SrBiAuTe3 (P21/m) by r2SCAN+rVV10 shifted to the HSE06 gap => refractive index at 589 nm in a direction 4° from the a axis 4.37, n (E ∥ b, λ = 589 nm) 4.89, refractive index approximately perpendicular to (001) at a wavelength of 589 nm 5.19
stannous bromide (Pnma) by r2SCAN+rVV10 shifted to the HSE06 gap => a-axis refractive index at 589 nm 2.46, n (E ∥ b, λ = 589 nm) 2.58, refractive index at 589 nm for light polarized along c 2.57
Ag3CuCl4 (I-42m) by r2SCAN+rVV10 shifted to the HSE06 gap => refractive index for 589 nm light polarised normal to the c axis 2.24, refractive index at 589 nm for light polarized along c 2.10
RbCO2N5 (Cc) by r2SCAN shifted to the HSE06 gap => principal refractive index at 589 nm (axis inclined 11° to c) 1.60, n (E ∥ b, λ = 589 nm) 1.74, refractive index at 589 nm in a direction 15° from the a axis 1.83
Tl3Al7S12 (P21) by r2SCAN shifted to the HSE06 gap => refractive index at 589 nm in a direction 6° from the a axis 2.28, n (E ∥ b, λ = 589 nm) 2.29, refractive index approximately perpendicular to (001) at a wavelength of 589 nm 2.32
Rb3Al2As3 (P21/m) by r2SCAN+rVV10 shifted to the HSE06 gap => refractive index at 589 nm for light polarized almost perpendicular to the bc plane 2.77, principal refractive index at 589 nm (axis inclined 6° to c) 3.03, n (E ∥ b, λ = 589 nm) 3.06
K2Cu3Ge5O14 (P-1) by r2SCAN shifted to the HSE06 gap => refractive index n at 18° from [010] (λ = 589 nm) 1.70, refractive index at 589 nm in a direction 37° from the a axis 1.81, principal refractive index at 589 nm (axis inclined 43° to c) 1.83
vanadium(V) oxide (Cc) by r2SCAN shifted to the HSE06 gap => refractive index at 589 nm in a direction 56° from the a axis 2.33, n (E ∥ b, λ = 589 nm) 2.38, principal refractive index at 589 nm (axis inclined 30° to c) 2.49 [lab value: V2O5 (Pmmn): refractive index 2.42]
Cs6H2BrF3 (C2/m) by r2SCAN+rVV10 shifted to the HSE06 gap => n (E ∥ b, λ = 589 nm) 1.64, refractive index at 589 nm in a direction 46° from the a axis 1.64, principal refractive index at 589 nm (axis inclined 31° to c) 1.65
RbNiPdF6 (C2) by r2SCAN+U shifted to the HSE06 gap => principal refractive index at 589 nm (axis inclined 14° to c) 1.52, refractive index at 589 nm in a direction 15° from the a axis 1.59, n (E ∥ b, λ = 589 nm) 1.62
C3H5N7O5 (P21) by r2SCAN+rVV10 shifted to the HSE06 gap => refractive index at 589 nm in a direction 20° from the a axis 1.65, n (E ∥ b, λ = 589 nm) 1.79, principal refractive index at 589 nm (axis inclined 14° to c) 1.88
K2Pu(BO3)2 (R-3m) by r2SCAN shifted to the HSE06 gap => refractive index for 589 nm light polarised normal to the c axis 1.82, refractive index at 589 nm for light polarized along c 1.68
CoCrCl6 (C2) by r2SCAN+U+rVV10 shifted to the HSE06 gap => refractive index at 589 nm normal to the ab plane 2.09, n (E ∥ b, λ = 589 nm) 2.22, refractive index at 589 nm in a direction 3° from the a axis 2.22
SmDyNBrCl2 (C2/m) by r2SCAN+rVV10 shifted to the HSE06 gap => refractive index at 589 nm in a direction 19° from the a axis 2.05, n (E ∥ b, λ = 589 nm) 2.13, principal refractive index at 589 nm (axis inclined 47° to c) 2.13
Cs3AgSe2 (R-3c) by r2SCAN+rVV10 shifted to the HSE06 gap => refractive index for 589 nm light polarised normal to the c axis 1.97, refractive index at 589 nm for light polarized along c 2.20
Cs3Pb2F7 (I4/mmm) by r2SCAN shifted to the HSE06 gap+SOC => refractive index for 589 nm light polarised normal to the c axis 1.72, refractive index at 589 nm for light polarized along c 1.70
C15H12N4 (P-1) by r2SCAN+rVV10 shifted to the HSE06 gap => refractive index at 589 nm for light polarized almost perpendicular to the bc plane 1.53, principal refractive index at 589 nm (axis inclined 6° to c) 1.85, n (E ∥ b, λ = 589 nm) 2.09
NaLi2TiBr6 (P1) by r2SCAN+U+rVV10 shifted to the HSE06 gap => refractive index n at 63° from [010] (λ = 589 nm) 1.94, principal refractive index at 589 nm (axis inclined 20° to c) 1.96, refractive index at 589 nm in a direction 27° from the a axis 1.98
C12H16Cl4CuN2 (C2/c) by r2SCAN+rVV10 shifted to the HSE06 gap => principal refractive index at 589 nm (axis inclined 14° to c) 1.62, n (E ∥ b, λ = 589 nm) 1.77, refractive index at 589 nm in a direction 49° from the a axis 1.84
GaCrO3 (C2/c) by r2SCAN+U shifted to the HSE06 gap => refractive index along a* (λ = 589 nm) 1.97, n (E ∥ b, λ = 589 nm) 2.03, refractive index at 589 nm for light polarized along c 2.04
Sc3NTe3 (P21/c) by r2SCAN shifted to the HSE06 gap => refractive index at 589 nm for light polarized almost perpendicular to the bc plane 3.75, n (E ∥ b, λ = 589 nm) 3.84, principal refractive index at 589 nm (axis inclined 7° to c) 4.16
CuGaZrSe3 (Cmcm) by r2SCAN shifted to the HSE06 gap => a-axis refractive index at 589 nm 4.50, n (E ∥ b, λ = 589 nm) 3.93, refractive index at 589 nm for light polarized along c 4.67
ZrTiRh2Bi2 (Pm) by r2SCAN shifted to the HSE06 gap => refractive index at 589 nm in a direction 30° from the a axis 6.22, n (E ∥ b, λ = 589 nm) 6.25, principal refractive index at 589 nm (axis inclined 50° to c) 6.26
CaNiP2O7 (P21/c) by r2SCAN+U shifted to the HSE06 gap => refractive index approximately perpendicular to (001) at a wavelength of 589 nm 1.68, refractive index at 589 nm in a direction 4° from the a axis 1.70, n (E ∥ b, λ = 589 nm) 1.70